Simulation summary

compound, symmetry, theory, result
Cu2BeGeTe4, I-4, HSEsol, calculated least direct gap 1.12 eV; density 6.00 g/cm³; energy above competing phases -9 meV/atom
monoclinic Bi4Ti3O12, -, r²SCAN, shear modulus 53 GPa; Young's modulus 132 GPa